Calculated properties

We ran PBEsol+DMFT on Ta2MoPt in Fm-3m, No. 225 and found that its largest persistent d-electron local moment in the paramagnet is 0.017 μ_B, its maximum instantaneous local moment of a d shell is 1.646 μ_B and its mass enhancement factor is 1.011.
When PdSe2Br6 in P-1 is calculated with PBEsol+DMFT, the largest persistent d-electron local moment in the paramagnet is 0.000 μ_B and the maximum instantaneous local moment of a d shell is 0.789 μ_B.